Within HSE, the (100) Ca2 O4 Pt1 surface (Pbam) (11.4 Å film) is found to have an electron affinity (EA) of 3.6 eV.
Within optB86b-vdW, the (110) Mn2 Si1 Ta1 surface (Fm-3m) (8.2 Å film) is found to have a near-Fermi-level density of states (DOS, window half-width ≈ 0.2 eV) of 0.736 states/eV per atom, a DOS spin polarization near E_F of -23.47 % and a largest local magnetic moment (spin contribution) of 1.699 μB.
Within r²SCAN, O incorporated on the S sublattice (O(S)) in tetragonal silver gallium disulfide (1 in 16) is found to have an a-axis lattice constant of 5.724 angstrom, a unit-cell parameter c of 10.21 angstrom, an average nearest-neighbor distance at the 4-coordinate dopant site of 2.179 angstrom and an atomic volume change ΔΩ/Ω_0 of -2.758 %.
Within GGA-PBEsol, the (11-20) Co5 Pd3 surface (P3m1) (3.9 Å film) is found to have a near-Fermi-level density of states (DOS, window half-width ≈ 0.2 eV) of 1.214 states/eV per atom, a DOS spin polarization near E_F of -70.98 % and a largest local magnetic moment (spin contribution) of 2.010 μB.
the (10-10) Pd1 Sn1 surface (P63/mmc) (3.5 Å film) was studied in N12, where its work function Φ equals 4.1 eV.
A neutral Rh vacancy defect (Vac(Rh)) (site 1 of 3) in Al1 Ge3 La2 Rh4 (P-4m2) (30-atom cell) was studied in r²SCAN, where its near-Fermi-level density of states (DOS, window half-width ≈ 0.4 eV) equals 0.592 states/eV per atom.
A thin (10-10)-oriented layer of Bi1 Mg5 (about 8 Å thick ({11-20} on the underlying hexagonal axes), with Cd for the outermost Mg) was studied in r²SCAN, where its work function Φ equals 3.8 eV.
Within r²SCAN, the (11-20) surface of Ru4Rh3Ni (P-6m2) (4.0 Å film) is found to have an avg. NN distance r_NN of 2.463 angstrom, a height difference between the highest and lowest nuclei in the film of 2.592 angstrom and a smallest interatomic separation of 2.290 angstrom.
C3 Sc4 (I-43d) was studied in PET-OMat-S (machine-learned potential), where its ΔH_f equals -0.5 eV per atom.
A thin (11-20)-oriented layer of HfN (hafnium(III) nitride) (about 8 Å thick, with Ti for the outermost Hf) was studied in GGA-PBEsol, where its work function Φ equals 3.4 eV.
Sn1 Ti3 (Pm-3m) was studied in r2SCAN+SOC, where its near-Fermi-level density of states (DOS, window half-width ≈ 0.4 eV) equals 1.344 states/eV per atom.
Ag2 Au5 In3 (C2/c) was studied in r²SCAN, where its near-Fermi-level density of states (DOS, window half-width ≈ 0.4 eV) equals 0.291 states/eV per atom.
S substituting for Cl in K4HClBr2 (P2/m) (1 in 4) was studied in r2SCAN+D4, where its net spin magnetisation per cell equals 1 μB.
Sc4As3Te (P63/mmc) was studied in r²SCAN, where its a-axis lattice constant equals 3.938 angstrom and its unit-cell parameter c equals 25.80 angstrom.
Within GGA-PBEsol, a neutral Pt vacancy (5-fold site) in Y2Pt3AuGa4 (P-4m2) (30-atom cell, from the pure elements) is found to have a defect formation energy of 2.1 eV.
Ag2 Au1 Sn1 (I-4m2) was studied in GGA-PBEsol, where its near-Fermi-level density of states (DOS, window half-width ≈ 0.4 eV) equals 0.255 states/eV per atom.